DFT results

1. TaVN [P-3m1]: LAK density of states within about 0.2 eV of the Fermi level 0.610 states/eV per atom
2. HfZn5 [Cmmm]: r2SCAN density of states within about 0.2 eV of the Fermi level 0.325 states/eV per atom
3. TaRu3In2 [P4/mmm]: r²SCAN+SOC volume 16.2 Å³ per atom
4. FeGa2Te4 [P-42m]: HSE06 (remark: not the ground state; without LO-TO splitting) top optical phonon 232 cm⁻¹
5. YIrP [P-62m]: r2SCAN volume 17.0 Å³ per atom
6. Ta4ZnGeC2 [P-6m2]: PBEsol (remark: without LO-TO splitting) top optical phonon 681 cm⁻¹
7. W2Ru3Ir3 [P-6m2]: HSE06 energy of formation -0.36 eV per atom
8. LuWO4 [P2/c], at 5 GPa: r²SCAN+SOC volume 11.4 Å³ per atom